Calculations on substitutional Cr on the Si site in zinc-blende SiGe (F-43m) (an ordered alloy, charge -1, spin 3/2, about C3v symmetry, nucleus: Cr with 4 Ge at 2.45 to 2.46 Å, part of the defect and with the most spin) with DFT-HSE06 (remark: transition-metal guests' couplings missed their lab check; may be spin-contaminated; the orbital term is left out, and may be large) yield a ⁵³Cr A-tensor principal component of smallest magnitude of 2.99 MHz, a middle ⁵³Cr hyperfine tensor eigenvalue (ordered by absolute value) of 14.7 MHz, a largest-magnitude principal value of the ⁵³Cr hyperfine tensor of 14.7 MHz and a core-polarization correction to the Fermi-contact hyperfine coupling of chromium-53 of 65.5 MHz.